DFT-HSE06 run on 4H-carborundum, Sc replacing Si paired with Al replacing Si, 4H polytype, charge -1, spin 1/2, on the hexagonal site of Si and the quasi-cubic site of Si, about Cs symmetry, nucleus: Si with 4 C at 1.87 to 1.89 Å, 4.5 Å from the atom with the most spin, mean of 2 alike (remark: the isotropic part lacks core polarization) finished: eigenvalue of A(²⁹Si) closest to zero = -4.90 MHz, intermediate-magnitude principal value of the ²⁹Si hyperfine tensor = -5.18 MHz, ²⁹Si principal hyperfine coupling constant of largest magnitude = -11.3 MHz